When a Ta_i center in 4H-SiC (4H polytype, charge +3) is calculated with r2SCAN meta-GGA, the on-site force constant of Ta (softest direction) is 34.2 eV/Å², the on-site force constant of Ta (intermediate direction) is 38.1 eV/Å² and the on-site force constant of Ta (stiffest direction) is 42.6 eV/Å².

When a Ta_i center in GaAs (charge +2, 3 unpaired electrons) is calculated with HSE06 hybrid DFT, the on-site force constant of Ta (in any direction) is 9.3 eV/Å².